CH2NH(ads) → CH2N(ads) + H(ads) on hexagonal MoSi2(10-11) (Si termination) by r2SCAN+rVV10//rev-vdW-DF2 (remark: the same calculation in rev-vdW-DF2 missed its lab check) -> activation barrier from the adsorbed reactant 1.41 eV, energy of the transition state relative to the gas-phase reactant -0.96 eV
Zn monomer on Mo(110) by r2SCAN+rVV10 -> distance to the nearest Mo atom (at the easiest hop's saddle) 2.59 Å, height above the clean surface's outermost atom (at the easiest hop's saddle) 2.14 Å, Bader charge (at the easiest hop's saddle) -0.04 e, magnitude of its Hirshfeld spin moment (at the easiest hop's saddle) 0.00 μB
amorphous InGaZnO4 of low density (5.53 g/cm³), In atom (bonded to 5 O at 2.06 to 2.40 Å), defect-free, quenched sample 6 by LAK on r2SCAN geometries (remark: such values missed their lab check, which had only other elements; a learned potential made the glass) -> quadrupole coupling C_Q of ¹¹⁵In -306 MHz
beta-Si3N4 in P6_3/m, hexagonal, aluminum replacing silicon, overall spin moment 1 μB when the defect charge is 0, 0 μB when it is -1 by HSE06 + one-dimensional multiphonon theory (remark: from an extrapolated curve; near or past the s-wave limit, so it only shows fast capture; such values missed their lab check badly, and real capture can be far faster) -> direct multiphonon capture cross-section at 300 K (hole capture at charge -1) 2.3e-13 cm², direct multiphonon capture cross-section at 150 K (hole capture at charge -1) 4.8e-13 cm², direct multiphonon capture cross-section at 450 K (hole capture at charge -1) 1.4e-13 cm², direct multiphonon capture coefficient at 300 K (hole capture at charge -1) 2.7e-06 cm³/s, activation energy of the capture cross-section near 300 K (hole capture at charge -1) -0.03 eV
monoclinic Pd-Bi compound Pd5Bi2 in C2/m, monoclinic, r²SCAN geometry, b < c < a setting by r2SCAN + Boltzmann transport with a constant mean free path (remark: this method missed its lab check; the bands' parts of the mean Hall coefficient nearly cancel, so unequal scattering could change even its sign) -> apparent carrier density from the size of the mean Hall coefficient at 295 K 21.0 ×10²² cm⁻³, Hall mobility at 295 K per nm of mean free path 0.159 cm²/(V s)
Si, complex of hydrogen at an interstitial site and a substitutional carbon impurity, charge 0, spin 1/2, about C3v symmetry, nucleus: H with 1 C at 1.12 Å, part of the defect, 2.14 Å from the atom with the most spin by PBEsol on HSE06 geometries -> isotropic ¹H hyperfine coupling a -10.9 MHz, axial ¹H hyperfine coupling b (A∥ = a + 2b) 12.7 MHz, net spin on the atom (in its Voronoi cell) 0.104 electrons
HF adsorbed on bare WC(0001), ending in W, coverage 1.14 per nm², intact by r2SCAN+rVV10 -> shortest bond from adsorbate F to surface W 2.38 Å, largest change in F-H bond length on adsorption 0.044 Å
gaseous Zn(OtBu)⁻, singlet, anion of: (tert-butoxo)zinc by ωB97X-D3(BJ) -> Hirshfeld charge on the Zn atom -0.35 e, Hirshfeld charge on the tert-butoxo ligand -0.66 e